Crystal	Symmetry	Case	Method	Remark	Result
PtB	P63/mmc	(11-22) surface	DFT (r2SCAN)	perhaps lowered by a distortion	surface energy 0.51 J/m2
RuSi	F-43m	-	HSEsol	-	volume 17.7 Å³/atom
CsSmW2O8	C2/c	-	r²SCAN+rVV10	-	bulk modulus 107 GPa
tetragonal Li2NiSi2	I4_1/amd	-	hybrid DFT (HSE06)	-	formation energy -0.29 eV/atom
orthorhombic Sr2Ti3O8	Cmm2	-	DFT (r2SCAN)	without LO-TO splitting	highest zone-center phonon frequency 780 cm-1
orthorhombic HfNbC	Pmn2_1	-	the bands' velocities (r²SCAN, with PBEsol's spin-orbit correction)	-	plasma energy in r2SCAN, with any correction for spin-orbit coupling 3.58 eV
trigonal BeSeO4	P3_121	-	r²SCAN+rVV10	-	lattice thermal conductivity in its best direction at 300 K by the Boltzmann equation in r2SCAN 9.91 W/(m K)
(210)-oriented cubic AlAs7 surface	P2_13	-	r²SCAN+rVV10	-	surface energy 0.34 J/m2
Na4RuSi	P4/nmm	-	DFT (r2SCAN)	-	mean ε2 of the transitions between bands from 800 to 2500 nm 16.7; mean absorption of a small sphere in water from 700 to 1350 nm 5.9 μm² per μm³; mean absorption of a small sphere in water from 400 to 700 nm 66.1 μm² per μm³
orthorhombic NbRe2B	Cmcm	-	r²SCAN, with independent particles	-	film's extinction coefficient k at 365 nm 3.51; film's refractive index n at 365 nm 3.82
triclinic Pb6Bi4SnTe11Se2	P-1	temperature: 600, bands: hse06, doping: 19	Boltzmann transport in two models of scattering (r²SCAN's bands fitted to HSE06's, with spin-orbit coupling)	-	two-signed Seebeck coefficient at 600 K -164 μV/K
YSc2P2S	Immm	-	DFT (r2SCAN)	-	phonon-limited resistivity at 300 K 15.1 μΩ cm